Calculated properties

When a strontium–tungsten defect pair (Sr(Hf)–W(Hf)) in baddeleyite-type hafnia (charge -1, spin 1/2, about C1 symmetry, nucleus: Hf with 7 O at 2.06 to 2.26 Å, 3.45 Å from the atom with the most spin) is calculated with HSE06 (remark: hardly checked against measurements for such a metal; the isotropic part lacks core polarization), the ¹⁷⁷Hf HFC principal value Aii (lowest in magnitude) is 6.92 MHz, the principal component of A(¹⁷⁷Hf) with the second-largest magnitude is 7.45 MHz and the largest-magnitude principal value of the ¹⁷⁷Hf hyperfine tensor is 7.52 MHz. When fluorinated MgO(111), with 13.1 bridging F per nm², after adsorbing 4.4 HF per nm² (0.92 nm² cell) is calculated with r2SCAN+rVV10 (remark: a rebuilt layer, which a real surface needn't reach), the q_O from Bader analysis before modification, averaged over surface O that will bond to 1 added H is -1.73 e, the mean Bader charge of surface O bonded to 1 added H, after modification is -1.50 e, the average initial length of the O–Mg back bonds left unbroken by the modification, for surface O atoms that bond to 1 added H is 2.099 Å and the final mean length of surviving O–Mg back bonds at surface O coordinated by 1 added H is 2.100 Å. When W((CH3)3CN)2(N(CH3)2)2 adsorbed on Si-terminated tetragonal WSi2(112) is calculated with rev-vdW-DF2 (remark: this method missed its lab check), the adsorption energy E_ads (negative = bound) is -3.12 eV. We ran r2SCAN on O_i close to the Si(001)–Si4O5N2 boundary (site in a-Si4O5N2 at 0.1 Å from interface no. 1, coordinated by 2 Si in the 0 state and by 2 Si in the -2 state) (remark: one site in one model; one charge is only metastable; its rebonding leaves an atom further out short of a bond; the same calculation in HSE06 missed its lab check) and found that its thermodynamic charge-state transition energy (0/-1) from the top of the silicon valence band is 3.48 eV and its thermodynamic charge-state transition energy (0/-2) from the top of the silicon valence band is 1.98 eV. When barium-doped Hf0.5Zr0.5O2 in the polar Pca2_1 phase, Ba on 6.25% of cation sites with compensating V_O on 3.12% of O sites (polar-phase (111) in-plane lattice, ε∥ = 0%, this phase in its lowest-energy epitaxial orientation, single quasirandom Hf15Zr15Ba2O62 supercell) is calculated with HSE06 on r2SCAN+rVV10 geometries (remark: not checked against measurements), the total energy difference with respect to the Pca2_1 ferroelectric film is 0.0 meV per formula unit. We ran r2SCAN+rVV10 with HSE06 band edges + a hydrogenic model with r2SCAN's band mass on substitutional zirconium on the bismuth site (Zr(Bi)) in rhombohedral bismuth(III) selenide (space group No. 166) (remark: spin-orbit coupling matters here, and is left out; less sure for a partly filled d or f shell; this method missed its lab check) and found that its E(+/0) - E_VBM is 0.81 eV and its E_CBM - E(+/0) is 0.00 eV. We ran transition-state theory with Eckart tunneling on PW6B95-D3(BJ)//ωB97X-D3(BJ) on the gas-phase protolysis Sc(MeCp)3 + CH3OH → Sc(CH3O)(MeCp)2 + MeCpH (MeCpH: 1-methylcyclopentadiene) (remark: the same calculation in ωB97M-V missed its lab check on rates; overstated, as the saddle lies below the reactants) and found that its log₁₀[k∞(100 °C)/(cm³ molec⁻¹ s⁻¹)] is -13.0, its log₁₀[k∞(200 °C)/(cm³ molec⁻¹ s⁻¹)] is -13.3, its log₁₀[k∞(300 °C)/(cm³ molec⁻¹ s⁻¹)] is -13.5 and its log₁₀[k∞(400 °C)/(cm³ molec⁻¹ s⁻¹)] is -13.6. We ran r2SCAN on an O atom (bonded to 2 In and 2 Zn; 3.74 Å from the defect) at an O vacancy with one H 2.2 Å away (charge -1; as H on metal; the missing O was bonded to 1 Ga and 2 Zn; the metals nearest to the vacant site are In at 1.6 Å, In at 1.8 Å, Ga at 2.5 Å, Zn at 2.6 Å and Zn at 3.2 Å) in amorphous mixed oxide of indium, gallium and zinc in the atomic proportions 2:1:3 (remark: not checked against measurements; a learned potential made the glass; the structure isn't a minimum in HSE06; metals trap two of the electrons, and in HSE06 such forms are almost never as stable as charge +1; includes a lasting rearrangement of the glass; without the cell's charged background, about 0.2 eV higher per unit of positive charge; with the core hole its sign may differ) and found that its O 1s binding energy shift in the initial-state approximation, relative to the O mean in the pristine film is -0.25 eV and its O 1s binding energy shift in the initial-state approximation, relative to the same atom without the defect is -0.09 eV. When the reaction Zr* + 4 F* + 2 SiBr4(g) → Zr vacancy + ZrF2Br2(g) + 2 SiFBr3(g) at a top Zr atom (originally bonded to 6 F; already out on the surface, 6.4 Å from its lattice site) on fluorinated monoclinic ZrO2(-111), with 18.0 F per nm² (in a rebuilt form of the surface, 1.33 nm² cell) is calculated with ωB97M-V//r2SCAN+rVV10 (remark: r2SCAN+rVV10 missed its lab check on which materials etch; the surface has many rebuilt forms, and lower ones may exist; the surface is metastable, as it has a lower form), the overall ΔE per removed atom is 1.89 eV. When an isolated Zn adatom at the A-type step (square microfacet) of Pd(111) is calculated with RPBE (remark: the same calculation in r2SCAN+rVV10 missed its lab check on barriers; the slab's magnetism may be an artefact), the hopping activation energy on the upper side of the step, on the terrace is 0.107 eV, the hopping activation energy along the base of the step is 0.389 eV, the step-down diffusion barrier via the hopping mechanism, relative to the upper-edge site is 0.274 eV, the Ehrlich-Schwoebel (ES) barrier, hopping mechanism, as descent saddle minus terrace saddle is 0.196 eV, the energy barrier for an adatom at the upper step edge to descend by exchange with a step-edge atom is 0.356 eV and the Ehrlich–Schwoebel barrier for exchange (step-descent saddle energy minus terrace saddle energy) is 0.279 eV. We ran LAK on r2SCAN geometries on an O atom (bonded to 2 In and 2 Zn; 3.28 Å from the defect) at an O vacancy holding one H (charge -1; as H on metal; the missing O was bonded to 1 In and 2 Zn; nearest metals Zn at 1.8 Å, In at 1.9 Å, Zn at 1.9 Å, In at 3.1 Å and Ga at 3.5 Å) in amorphous In-Ga-Zn oxide (In:Ga:Zn = 3:1:2) (remark: such values missed their lab check; a learned potential made the glass; it may ionize in a larger cell; metals trap two of the electrons, and in HSE06 such forms are almost never as stable as charge +1) and found that its ¹⁷O QCC (C_Q) is -2.21 MHz. When CH2CCHCCH(ads) on Ir(100) is calculated with detailed balance with unit sticking on rev-vdW-DF2 (remark: this method missed its lab check on binding energies), the log10(k_des/s⁻¹) at 200 °C is -40.8, the log10(k_des/s⁻¹) at 300 °C is -30.1 and the log10(k_des/s⁻¹) at 400 °C is -22.6.